{"formula": "monoclinic hafnium oxide", "sg": "P21/c", "case": "interstitial W atom, total magnetic moment 0 μB for q = +6 and 1 μB for q = +5", "xc": "HISS", "remark": "an unsure charge correction; such values missed their lab check", "vertical emission energy for radiative capture of an electron by the defect in charge state +6 [eV]": 4.25, "vertical defect-to-conduction-band transition energy, initial charge +5 [eV]": 6.29}
{"formula": "niobium carbide (NbC)", "sg": "Fm-3m", "case": "solute K atoms, rich limits from the elemental reference phases or the onset of spontaneous vacancy formation, neglecting secondary compound phases", "xc": "r²SCAN", "remark": "this method missed its lab check; may not be converged with the cell's size; this route is in doubt", "equilibrium activation energy Q for diffusion via Nb vacancies in the Nb-rich limit, measured from its lowest-energy site [eV]": 7.02, "equilibrium activation energy Q for diffusion via Nb vacancies in the C-rich limit, measured from its lowest-energy site [eV]": 6.95}
{"formula": "single yttrium adatom on a bare TiN(100) surface", "xc": "r2SCAN+rVV10", "remark": "the program warned about an electronic state", "shortest distance to an N atom at the most stable adsorption site [Å]": 2.17, "perpendicular height over the clean surface's highest atom, in the most favorable site [Å]": 2.17, "q_Bader at the most stable adsorption site [e]": 0.62, "adatom spin moment magnitude (Hirshfeld) at the preferred adsorption site [μB]": 0.66}
{"formula": "Ca-doped monoclinic Hf0.5Zr0.5O2 (P21/c) with 3.12% of cation sites doped, charge-compensating O vacancies on 1.56% of O sites and uncompensated O vacancies on a further 1.56%", "case": "cell and ions relaxed to zero stress, single Zr16Hf15CaO62 SQS cell", "xc": "HSE06", "remark": "not checked against measurements", "minimum pseudocubic lattice parameter [Å]": 5.147, "intermediate edge length of the pseudocubic cell [Å]": 5.187, "long-axis lattice parameter of the pseudocubic cell [Å]": 5.318}
{"formula": "F-modified Ru(0001) (4.0 F nm⁻² added to the bare surface)", "case": "recoil ejection of F from the surface, F recoil perpendicular to and away from the surface, site 0.01 Å below the outermost atom, 3 F–Ru surface bonds, cell area 0.76 nm², 0 K", "xc": "r2SCAN+rVV10 on r2SCAN geometries", "remark": "the same calculation in r2SCAN missed its lab check on differences between elements' cohesive energies", "single-point removal energy of neutral F with no geometry optimization [eV]": 4.23}
{"formula": "OsAl", "sg": "Pm-3m", "case": "vacancy-mediated migration of Na, occupying the Al lattice site, associated with a missing Al atom", "xc": "optB86b-vdW on r2SCAN geometries", "remark": "not checked against measurements; a lower, disordered structure isn't counted; in the lowest pair an atom of Os has filled the Al vacancy and left its own site empty", "solute–vacancy binding enthalpy at 0 K (positive when the pair is bound) [eV]": 0.64}
{"formula": "bare Pt(111)", "case": "Si atom (in C3H9Si; bonded to 3 C, and to Pt of the surface) of the adsorbed product of the step SiHMe3 → SiMe3* + H*, coverage 0.94 per nm²", "xc": "r2SCAN on r2SCAN+rVV10 geometries", "remark": "the program warned about the relaxation's electronic state; the product may have lower forms", "Bader atomic charge q(Si) in the electronic ground state [e]": 2.64, "QTAIM charge of Si in the presence of the core hole, including the hole's charge [e]": 1.54, "adsorbate Bader electron gain in the core-hole state (overstates charge transfer)": 1.00}
{"formula": "(benzene)(1,3-cyclohexadiene)ruthenium adsorbed on bare θ-TaN(0001), ending in Ta", "case": "molecular adsorbate, areal density 1.12 nm⁻²", "xc": "r2SCAN+rVV10", "remark": "the program warned about an electronic state; partly dissociated, with a bond stretched by over 18%; the surface is metastable, as it has a lower form", "adsorption-induced deformation energy of the surface [eV]": 0.42, "adsorbate preparation energy [eV]": 11.18, "interaction energy of the deformed adsorbate and surface [eV]": -17.96}
{"formula": "the transition state of the gas-phase ligand exchange Pt(CH3)3Cp + GeH4 → PtH(CH3)2Cp + GeH3CH3", "case": "singlet path", "xc": "ωB97X-D3(BJ)", "d(Ge–C) of the forming bond [Å]": 2.79, "Mayer bond order between the bond-forming Ge and C atoms": 0.15}
{"formula": "wurtzite aluminum nitride", "case": "Cr substituting for Al, charge +1, spin 1, about C3v symmetry, nucleus: N with 1 Cr at 1.86 Å and 3 Al at 1.93 to 1.94 Å, 1.86 Å from the atom with the most spin, mean of 3 alike", "xc": "HSE06", "p-orbital spin population in the atom's PAW sphere [electrons]": -0.024}
{"formula": "tungsten disilicide (WSi2)", "case": "surface step with line direction [1-11] on the (110) plane, C11b, no reconstruction, monolayer-high step from the (4 3 -1) vicinal surface, terrace width 13.7 Å, third lowest-energy edge termination in PBEsol at midway chemical potentials, lowest-coordinated atom W with 5 neighbours, 1 fewer Si atom per period than bulk crystal and terraces", "xc": "PBEsol", "reduction in step energy per period due to relaxation [meV]": 202, "total coordination deficit per step period relative to the terraces (r_cut = 3.13 Å)": 4, "unit cell length along the step edge [Å]": 4.52, "height difference between adjacent terraces [Å]": 2.27}
{"formula": "LiF(100)", "case": "ligand transfer F* + SiCl(CH3)3 → Cl* + SiF(CH3)3, which hands Cl to a top Li atom (originally bonded to 5 F), A = 1.18 nm² per surface cell", "xc": "transition-state theory on HSE06-D3(BJ)//r2SCAN+rVV10", "remark": "r2SCAN+rVV10 missed its lab check on barriers; the products lie above the transition state", "log10 of the rate coefficient in s⁻¹ for crossing the activation barrier from the adsorbed state, 150 °C": -3.3, "log10 of the rate coefficient in s⁻¹ for crossing the activation barrier from the adsorbed state, 250 °C": -0.2, "log10 of the rate coefficient in s⁻¹ for crossing the activation barrier from the adsorbed state, 350 °C": 1.9}
{"formula": "a-Al2O3 between two TaN(001) contacts (4.8 extra O/nm²)", "case": "Al atom (bonded to 4 O at 1.74 to 1.84 Å; 2.0 Å from the defect's centre; 4.0 Å into the amorphous Al2O3 from the electrode's outer plane) at an O vacancy (2.0 Å into the amorphous Al2O3 from the electrode's outer plane) in a stack", "xc": "PBEsol ΔSCF on r2SCAN geometries", "remark": "atoms' shifts narrowly missed their lab check; one small model of the interface; the stack has a lower, rebuilt form; includes a wider rearrangement of the stack; the shift's zero is unsure by a few tenths of an eV; the frozen core made Al's shifts 12% off in test molecules", "Al 2p CLS vs. the mean BE 3–5.5 Å from the metal in defect-free a-Al2O3 [eV]": 0.01, "frozen-orbital (initial-state) contribution to the Al 2p BE shift relative to the mean line of defect-free amorphous Al2O3 at 3–5.5 Å from the metal [eV]": 0.00, "final-state term of ΔEB(Al 2p) relative to the mean EB at 3–5.5 Å from the metal in defect-free amorphous Al2O3 [eV]": 0.01}
{"formula": "hydroxylated α-cristobalite SiO2(101) (single silanols, 4.9 OH/nm²)", "case": "band of the Si-O stretch of OH bonded to Si (mixed with the motion of the slab's own bonds; the higher in wavenumber of 2 such; one mode per cell) at the reacting site after the step Mg-O-H* + HfCl4 → Mg-O-HfCl3* + HCl (earlier: MgCp2 binds at O-H and loses Cp as CpH, then H2O replaces the grafted group's Cp with OH, releasing CpH), A_cell = 1.6 nm²", "xc": "PBEsol", "remark": "not checked against measurements; the product may have lower forms; rough, from few k-points", "infrared intensity per cell, sum of the two in-plane polarizations [km/mol]": 110}
{"formula": "alpha-quartz GeO2", "sg": "P3121", "case": "N on O's site next to N on O's site, charge 0", "xc": "r²SCAN", "remark": "such values missed their lab check", "initial-state O 1s BE shift vs. pristine bulk (one atom, 5.2 Å from defect center) [eV]": -0.11, "initial-state O 1s BE shift vs. pristine bulk (one atom, 5.3 Å from defect center) [eV]": -0.12, "initial-state O 1s BE shift vs. pristine bulk (one atom, 6.7 Å from defect center) [eV]": -0.11}
{"formula": "adsorbed Si2Cl6 on fluorinated bixbyite-phase Y2O3(111) with a bridging F density of 3.1 nm⁻²", "case": "molecular adsorbate, areal density 0.52 nm⁻²", "xc": "ωB97M-V//r2SCAN+rVV10", "remark": "not checked against measurements; at best metastable, as a reacted form is lower in r2SCAN+rVV10", "adsorption energy, negative when adsorption is favourable [eV]": -2.49}
{"formula": "pristine Mo(110)", "case": "Si atom (bonded to O and 3 C) of intact adsorbed SiMe3(OH), adsorbate coverage of 0.89 per nm²", "xc": "r2SCAN ΔSCF on r2SCAN+rVV10 geometries", "remark": "its lab check passed, but had no case like this; the hole is probably overscreened in this small cell", "EB(Si 2p3/2) (EF = 0, calibrated to one experimental line) [eV]": 101.63}
{"formula": "monolayer CuLaP2S6 in the CuInP2S6 structure", "case": "downward dipole, relaxed starting from a polar structure", "xc": "r²SCAN", "remark": "not checked against measurements; another form is lower than the polar one", "E_VBM − E_vac (top side) [eV]": -6.270, "conduction band minimum relative to the top vacuum level [eV]": -3.998}
{"formula": "aqueous [Ru(C6H18N4)(H2O)2]³⁺", "case": "octahedral, doublet, ligand bound by 4 amine N; ligand, in any protonation state: triethylenetetramine", "xc": "ωB97M-V/SMD//B3LYP-D4 with 12 explicit outer waters", "total IAO charge on the outer water molecules [e]": 0.53}
{"formula": "the second transition state in the aqueous cleavage of the Ge-Ge bond of GeH2(OH)-GeH3 (a cluster model of germanium) by NH2O⁻", "case": "3 further explicit waters, etchant at 1 mol/L, associative path; at this point: Ge-Ge breaks", "xc": "ωB97M-V/SMD//B3LYP-D4", "Ge(central)–Ge(leaving) Wiberg index": 0.15, "IAO partial charge of the central Ge [e]": 1.12, "IAO charge on the leaving Ge [e]": -0.38}
{"formula": "amorphous InGaZnO4 with 6.9 OH per nm²", "case": "band of the bend of OH bonded to two Zn (the higher in wavenumber of 2 such; one mode per cell) at the reacting site after the step O-MoO2Cl* + H2O → O-MoO2(OH)* + HCl (earlier: MoO2Cl2 binds at O-H and loses Cl as HCl), 1.2 nm² cell", "xc": "PBEsol", "remark": "such values missed their lab check in r2SCAN+rVV10; one small patch, and a learned potential made the glass; the product may have lower forms", "ω_harm [cm-1]": 1019}
{"formula": "monoclinic gallium oxide", "case": "Hf substituting for Ga neighboring Fe substituting for Ga, charge +1, spin 5/2, on the Ga site with 6 O at a mean 2.00 Å and the Ga site with 6 O at a mean 2.00 Å, about C1 symmetry, nucleus: O with 3 Ga at 1.87 to 2.10 Å and 1 Fe at 2.05 Å, 2.05 Å from the atom with the most spin", "xc": "r2SCAN on HSE06 geometries", "quadrupolar coupling constant χ of oxygen-17 [MHz]": -2.49, "spin-up minus spin-down electron count in the atom's Voronoi cell [electrons]": 0.099}
{"formula": "clean MgO(100) surface", "case": "ligand transfer O* + COF2 → O-COF* + F*, which hands F to a top Mg atom (originally bonded to 5 O), A = 1.41 nm² per surface cell", "xc": "rev-vdW-DF2//r2SCAN+rVV10", "remark": "not checked against measurements", "E_ads before reaction (negative = bound) [eV]": -1.23, "reaction energy referenced to the separated reactants [eV]": -0.67}
{"formula": "calcium oxide (CaO)", "sg": "Fm-3m", "case": "fully relaxed (110)[1-10] shear deformation", "xc": "RPBE", "shear stress (true) at 1.4% applied shear strain [GPa]": 0.84, "shear stress (true) at 3.5% applied shear strain [GPa]": 2.07, "shear stress (true) at 7% applied shear strain [GPa]": 3.98, "shear stress (true) at 10.5% applied shear strain [GPa]": 5.60}
{"formula": "gaseous CrCp(OH)", "case": "name: (cyclopentadienyl)(hydroxo)chromium", "xc": "ωB97M-V//ωB97X-D3(BJ)", "contribution of chromium 3d atomic orbitals to the molecular orbital that loses an electron on vertical ionization [%]": 54, "contribution of carbon 2p atomic orbitals to the molecular orbital that loses an electron on vertical ionization [%]": 36, "contribution of oxygen 2p atomic orbitals to the molecular orbital that loses an electron on vertical ionization [%]": 6, "r.m.s. radius of the orbital that loses an electron on vertical ionisation [Å]": 1.6}
{"formula": "diamond cubic silicon", "sg": "Fd-3m", "case": "substitutional Be atom, charge -1, spin 1/2, about Cs symmetry, nucleus: Si with 1 Be at 2.33 Å and 3 Si at 2.35 to 2.36 Å, with the most spin", "xc": "HSE06", "remark": "probably depends on the cell's size; the isotropic part lacks core polarization", "isotropic HFCC of ²⁹Si [MHz]": -96.4, "²⁹Si anisotropic HFCC A_aniso (A∥ = A_iso + 2A_aniso) [MHz]": -28.1}
{"formula": "amorphous mixed oxide of indium, gallium and zinc in the atomic proportions 1:3:6", "case": "Zn atom (bonded to 4 O; 2.98 Å from the defect) (the lower in shift of 2 such) at interstitial H (charge -1; as H on metal; nearest metals In at 1.8 Å, Zn at 1.9 Å, Zn at 2.5 Å, Zn at 3.0 Å and Zn at 3.0 Å)", "xc": "r²SCAN", "remark": "not checked against measurements; a learned potential made the glass; usually not the lowest form at this charge; without the cell's charged background, about 0.2 eV higher per unit of positive charge; with the core hole its sign may differ", "initial-state Zn 1s core-level binding energy shift relative to the Zn average in the defect-free film [eV]": -0.27, "initial-state chemical shift of the Zn 1s XPS binding energy from the same atom's defect-free value [eV]": -0.05}
{"formula": "Ta2AlC", "sg": "P63/mmc", "case": "interstitial N atom, p(N2) = 1 bar, compound formation neglected", "xc": "RPBE on rescaled r2SCAN geometries", "remark": "not checked against measurements; beyond the dilute limit, so only a formal value", "log10 of the nitrogen solubility (atoms per host atom) at 100 °C": 7.3, "log10 of the nitrogen solubility (atoms per host atom) at 400 °C": 1.7, "log10 of the nitrogen solubility (atoms per host atom) at 800 °C": -0.8}
{"formula": "gaseous MnH", "case": "name: manganese monohydride", "xc": "B2GP-PLYP-D3(BJ)//ωB97X-D3(BJ)", "remark": "this method's mean absolute error is over its lab check's limit; a ground state's spin is unsure", "adiabatic electron affinity EA_ad [eV]": 0.70}
{"formula": "reaction Al(Me-amd)(C2H5)* → Al(C2H5)* + Me-amd* on Al/Cu-terminated θ-CuAl2(101)", "case": "Me-amd: N,N'-dimethylacetamidinate", "xc": "RPBE//rev-vdW-DF2", "remark": "this method puts whole depositions too far uphill", "ΔEr (each adsorbed species calculated separately) [eV]": 0.09}
{"formula": "initially bare 4H-SiC(11-20), after adsorbing 3.7 I per nm²", "case": "reaction HI(g) → I(surface) + 1/2 H2(g), 1.07 nm² cell", "xc": "HSE06//r2SCAN+rVV10", "remark": "r2SCAN+rVV10 missed its lab check on metals", "average reaction energy from zero to this coverage [eV]": -1.19}
{"formula": "unsaturated bond on a Si atom bonded to three other Si atoms, close to the interface of HfSiO4 on Si(001)", "case": "0.6 Å into the Si from interface 1, the upper (001) face of Si against HfSiO4, total charge 0, reaction: Si-H → H in one of that atom's back bonds", "xc": "HSE06 + transition-state theory with a kT/h prefactor", "remark": "one path at one site in one model; this method missed its lab check", "common logarithm of the forward rate coefficient in s⁻¹, with zero-point correction, at 125 °C": -8.9, "common logarithm of the forward rate coefficient in s⁻¹, with zero-point correction, at 400 °C": 0.2}